Task: estimate the r2SCAN on HSE06 geometries result for Y on La's site next to Zr on La's site in hexagonal La2O3 in P-3m1 (charge 0, spin 1/2, about Cs symmetry, nucleus: La with 7 O at 2.37 to 2.97 Å, 3.62 Å from the atom with the most spin, mean of 2 alike) (remark: this charge is never the stable one; the isotropic part lacks core polarization).
Answer: isotropic ¹³⁹La hyperfine coupling a -9.87 MHz and axial ¹³⁹La hyperfine coupling b (A∥ = a + 2b) 3.65 MHz